DFT results

crystal	case	theory	remark	atomic s spin population ρ$_{s}$ in the PAW sphere [electrons]	p contribution to the atom's net spin in its projector augmented-wave (PAW) sphere [electrons]	d-orbital spin population in the atom's PAW sphere [electrons]
amorphous phase of InGaZnO$_{4}$ (270 K/ps quench)	In atom (neighbours O at 2.04, 2.09 and 2.30 Å; nearest metal Zn at 3.12 Å; 2.88 Å from the defect) with the most spin in its sphere at an O vacancy holding one H (charge 0; as H on metal; the missing O was bonded to 1 In, 1 Ga and 2 Zn; nearest metals Ga at 1.9 Å, Zn at 2.4 Å, Zn at 2.5 Å, In at 2.9 Å and Ga at 3.4 Å)	DFT-r2SCAN	a learned potential made the glass; this form is never the stable one in HSE06	0.195	0.109	-0.007